We ran r2SCAN+rVV10 on a surface Ag atom (bonded to 9 Ag, and to O of the adsorbate; level with the adsorbate-free surface's top heavy atom) beside the adsorbed product of the step MoO2Cl2 → MoO2Cl* + Cl* on bare Ag(111) (coverage 0.87 per nm²) (remark: the product may have lower forms) and found that its lower end of the Ag–Ag bond-length range is 2.85 angstrom, its max. Ag-Ag bond distance is 2.92 angstrom and its Ag–O bond length to the adsorbate is 2.48 angstrom.